Computed values

At the GGA-PBE level, Sc$_{3}$LiNa$_{2}$S$_{6}$ [P2/m] shows a lattice constant a of 6.399 Å, a b-axis length of 3.806 Å and a c lattice constant of 9.192 Å.
At the LDA level, substitutional Fe on the Ga site (FeGa) (site 1 of 4) in δ-GaSe (Fe doping level: 12.5%) (remark: doubtful: the moment doesn't fit the electron count, so bands are partly filled on this k-mesh) shows a total spin moment per cell of 2.188 μB and a maximum local spin moment of 2.196 μB.